First-principles data

HSE06-D3(BJ)//r²SCAN+rVV10 gives the reaction Ni* + Cl* + H2(g) → NiH* + HCl(g) at the added Ni atom (originally bonded to 4 Cl) on NiCl2(10-14) with one added NiCl2 unit (1.44 nm² cell) (remark: not checked against measurements; another spin state is close in energy; its electronic state is in doubt) a reaction energy for uptake of the ligand of 1.47 eV.

r²SCAN+rVV10 predicts that the reaction Ga(acac)* + Hacac(g) → Ga(acac)2* + H* (on O) at a top Ga atom (originally bonded to 3 O) on bare β-Ga2O3(010) (1.37 nm² cell) (remark: not checked against measurements; a state may be metastable; crowded by its periodic images; the surface is metastable, as it has a lower form) has a reaction energy for uptake of the ligand of -2.38 eV.

HSE06-D3(BJ)//r²SCAN+rVV10 predicts that the reaction Zr(Me2amd)* + F* + H(Me2amd)(g) → Zr(Me2amd)2* + HF(g) (Me2amd = N,N'-dimethylacetamidinate) at a top Zr atom (originally bonded to 6 F) on (-111) surface of β-ZrF4 (simulation cell with a 1.80 nm² cross-section parallel to the surface) (remark: not checked against measurements) has a reaction energy for uptake of the ligand of 0.95 eV.

HSE06-D3(BJ)//r²SCAN+rVV10 predicts that the reaction Cu* + DME(g) → Cu(DME)* (DME = 1,2-dimethoxyethane) at a top Cu atom (originally bonded to 3 Cl) on CuCl(110) (1.60 nm² cell) (remark: not checked against measurements; the whole slab distorted, so it may not be the real surface) has a reaction energy for uptake of the ligand of -0.80 eV.

RPBE//r²SCAN+rVV10 predicts that the reaction In* + F* + H2O(g) → In(OH)* + HF(g) at a top In atom (originally bonded to 6 F) on (01-12) facet of InF3 (simulation cell with a 1.17 nm² cross-section parallel to the surface) (remark: not checked against measurements) has a reaction energy for uptake of the ligand of 0.30 eV.

HSE06-D3(BJ)//r²SCAN+rVV10 gives the reaction Ti(SCH3)2* + CH3SH(g) → Ti(SCH3)3* + H* (on O) at a top Ti atom (originally bonded to 5 O) on clean (110) facet of rutile-structured TiO2 (simulation cell with a 1.15 nm² cross-section parallel to the surface) (remark: not checked against measurements; a state may be metastable; sensitive to the slab's thickness) a reaction energy for uptake of the ligand of -0.49 eV.

RPBE//r²SCAN+rVV10 predicts that the reaction Zn(OiPr)* + F* + iPrOH(g) → Zn(OiPr)2* + HF(g) at a top Zn atom (originally bonded to 5 F) on (110) facet of ZnF2 (simulation cell with a 1.65 nm² cross-section parallel to the surface) (remark: not checked against measurements; a state may be metastable) has a reaction energy for uptake of the ligand of 1.28 eV.

ωB97M-V//r²SCAN+rVV10 predicts that the reaction Al* + en(g) → Al(en)* (en = ethylenediamine) at a top Al atom (originally bonded to 6 F) on alpha-AlF3 (01-12), 6-fold coordinated site (simulation cell with a 1.92 nm² cross-section parallel to the surface) (remark: not checked against measurements) has a reaction energy for uptake of the ligand of -3.91 eV.

HSE06-D3(BJ)//r²SCAN+rVV10 predicts that the reaction Hf(OH)2* + F* + H2O(g) → Hf(OH)3* + HF(g) at a top Hf atom (originally bonded to 6 F; already out on the surface, 6.3 Å from its lattice site) on fluorine-terminated m-HfO2(-111) with a F surface density of 18.3 nm⁻² (1.31 nm² cell of a rebuilt version of the surface) (remark: not checked against measurements; includes a rearrangement of the surface; the surface has many rebuilt forms, and lower ones may exist; the surface is metastable, as it has a lower form) has a reaction energy for uptake of the ligand of -0.08 eV.

rev-vdW-DF2//r²SCAN+rVV10 predicts that the reaction Hf(HCOO)3* + F* + HCOOH(g) → Hf(HCOO)4* + HF(g) at a top Hf atom (originally bonded to 6 F) on HfOF2 in amorphous form (simulation cell with a 1.39 nm² cross-section parallel to the surface) (remark: not checked against measurements; one site of one small amorphous model) has a reaction energy for uptake of the ligand of 0.10 eV.

r²SCAN+rVV10 predicts that the reaction NiCl2(py)* + pyridine(g) → NiCl2(py)2* (py = pyridine) at a top Ni atom (originally bonded to 5 O) on bare NiO(100) surface (simulation cell with a 1.38 nm² cross-section parallel to the surface) (remark: not checked against measurements) has a reaction energy for uptake of the ligand of -0.71 eV.

HSE06-D3(BJ)//r²SCAN+rVV10 predicts that the reaction Mg(dmae)* + F* + Hdmae(g) → Mg(dmae)2* + HF(g) (dmae = 2-dimethylaminoethoxide) at a top Mg atom (originally bonded to 5 F) on (110) facet of MgF2 (simulation cell with a 1.58 nm² cross-section parallel to the surface) (remark: not checked against measurements; a state may be metastable) has a reaction energy for uptake of the ligand of 0.12 eV.